| crystal | symmetry | case | theory | remark | result |
|---|---|---|---|---|---|
| Cd3Sn2TeI4Br4 | P-3m1 | interstitial H | a hydrogen-like model (on r²SCAN+rVV10's band mass) | a hydrogen-like estimate | defect's acceptor level, above the valence-band top 0.05 eV; defect's deepest level, from the nearer band edge 0.05 eV |
| Lu4Sr2Si9CN16 | Cm, #8 | - | DFT-r2SCAN | - | formation energy -1.44 eV per atom |
| Sn2CuPtNa2 | P2_1/m, #11 | - | DFT-r2SCAN | - | density 7.06 g/cm³; energy above competing phases 40 meV/atom; cohesive energy 3.36 eV/atom; states at Fermi level 0.29 per eV per atom |
| thortveitite-type In2Ge2O7 | C2/m | - | r²SCAN+rVV10 | - | formation energy -1.88 eV per atom |
| Pt4Hf3ScGe4 | P-43m, #215 | - | DFT-r2SCAN | - | net magnetic moment 0.00 μB per atom |
| CsTh2Te3 | P-3m1 | (0001) surface | DFT-PBEsol | - | surface energy 0.32 J/m² |
| Au2Ba4Br | R-3m, #166 | - | r²SCAN+rVV10 | - | volume 42.3 Å³ per atom |
| Ta3KSi6N12 | P-62m, #189 | - | r²SCAN+rVV10 | - | volume 12.2 Å³ per atom |